Simulation summary

Ca2ScHfO6 in P21/c by HSE -> calculated electronic band gap 0.0 eV
Gd2(BO3)F3 in P21/c by HSE -> calculated electronic band gap 7.4 eV
KNaSnS2 in C2/m by HSE -> calculated electronic band gap 2.3 eV
Bi2Fe4O9 in Pbam by HSE -> calculated electronic band gap 3.6 eV [expt.: optical gap = 2.13 eV (mullite-type, powder, direct transition, calcined above 873 K, diffuse reflectance)]
CoMnTe in Cmcm by HSE -> calculated electronic band gap 0.0 eV
Ni2MnIrO8 in Cmmm by r2SCAN+U -> calculated electronic band gap 0.0 eV
Np2H4S in R-3m by r²SCAN -> calculated electronic band gap 0.4 eV
sodalite-type Sr4Al6O12S by HSE -> calculated electronic band gap 4.5 eV